Simulation summary

formula, system, functional, remark, substitutional energy [eV]
1T-PdTe2, "point defect Sb_Pd, 1 of 9 replaced", r2SCAN+rVV10, doubtful, 1.23